Computed values

At the r²SCAN level, ZrRhGa in P6̄2m (remark: doubtful: the cell's symmetry or starting geometry may have kept it from a lower structure) shows a density of states within about 0.4 eV of the Fermi level of 0.530 states/eV per atom.

At the AM05 level, Al₄Zr₂C₅ in R3̄m shows a density of states within about 0.4 eV of the Fermi level of 0.175 states/eV per atom.

At the vdW-DF-C09 level, Ru₅CuAl₆ in Immm shows a density of states within about 0.4 eV of the Fermi level of 0.544 states/eV per atom.

At the HSE06 level, CaIn2Bi in P4/mmm shows a density of states within about 0.4 eV of the Fermi level of 0.389 states/eV per atom.

At the r2SCAN+rVV10 level, Pt-site Cu (next to 8 Fe and 4 Pt) in Fe₅Pt₃ in Cmmm (1 in 12) shows a density of states within about 0.4 eV of the Fermi level of 0.625 states/eV per atom, a spin polarisation near the Fermi level of -57.32 %, a net spin moment of the cell of 64.57 μB and a largest spin moment on one atom of 3.174 μB.

According to PBEsol, P-site Cl in Pd₅ZnP in P4/mmm (1 in 4) has a density of states within about 0.4 eV of the Fermi level of 0.406 states/eV per atom.

According to SG4, Hf substituting for Zr (site 1 of 3) in Zr6NbC7 in R-3m (1 in 18) has a density of states within about 0.4 eV of the Fermi level of 0.218 states/eV per atom.

At the r²SCAN level, vanadium-site Zr in A15 V₃Ir (1 in 24) shows a density of states within about 0.4 eV of the Fermi level of 0.720 states/eV per atom.

According to AM05, Ta₆CrGa in Pm3̄ has a density of states within about 0.4 eV of the Fermi level of 0.827 states/eV per atom, a spin polarisation near the Fermi level of -11.44 % and a largest spin moment on one atom of 1.229 μB.

According to r²SCAN, SrPd₆In₆ in C2/m has a density of states within about 0.4 eV of the Fermi level of 0.466 states/eV per atom.

According to LDA, Y₄Cu₂ZnGa in R3̄m has a density of states within about 0.4 eV of the Fermi level of 0.893 states/eV per atom.

At the PBEsol level, Ag substituting for Zn in MgZnGa in P-6m2 (1 in 12) shows a density of states within about 0.4 eV of the Fermi level of 0.304 states/eV per atom.

According to PBEsol, a neutral Ag-on-Rh antisite in Ba8Rh3Ag in R-3m (24-atom cell) has a density of states within about 0.4 eV of the Fermi level of 0.619 states/eV per atom.

According to HISS, a neutral Nb monovacancy (site 1 of 2) in PtTiNb₂S₈ in P3m1 (36-atom cell) has a density of states within about 0.4 eV of the Fermi level of 0.274 states/eV per atom.

At the GAM level, a neutral C interstitial defect in TiTaPt₂Al₄ in Pmm2 (32-atom cell) shows a density of states within about 0.4 eV of the Fermi level of 0.615 states/eV per atom.

According to HSE06, Ge substituting for Nb in D022 NbPd3 in I4/mmm (1 in 9) has a density of states within about 0.4 eV of the Fermi level of 0.340 states/eV per atom.

At the HISS level, LaRh₆Ge₄ in P6̄m2 shows a density of states within about 0.4 eV of the Fermi level of 0.283 states/eV per atom.

According to r²SCAN, Mg₃Ir₂RhIn₃ in P6̄2m has a density of states within about 0.4 eV of the Fermi level of 0.379 states/eV per atom.

According to LDA, neutral Nb on the Hf site in HfNb₂VC₄ in I4/mmm (32-atom cell) has a density of states within about 0.4 eV of the Fermi level of 0.443 states/eV per atom.

At the r2SCAN+SOC level, a neutral Zr monovacancy (8-fold site) in Zr₅In₃ in P6₃/mcm (32-atom cell) shows a density of states within about 0.4 eV of the Fermi level of 1.003 states/eV per atom.

According to vdW-DF3-opt2, Nb2VMo in F-43m has a density of states within about 0.4 eV of the Fermi level of 1.198 states/eV per atom.

At the r²SCAN level, Ta-site Zr (site 1 of 2) in Ta₄W₅Mo in P4/mmm (1 in 16) shows a density of states within about 0.4 eV of the Fermi level of 0.618 states/eV per atom.

At the optB88-vdW level, neutral Al on the Sr site in SrAl in Cmcm (32-atom cell) shows a density of states within about 0.4 eV of the Fermi level of 0.654 states/eV per atom.

According to HSE06, Ti-site Cd in Ti₂Ag in I4/mmm (25% Cd) has a density of states within about 0.4 eV of the Fermi level of 0.590 states/eV per atom.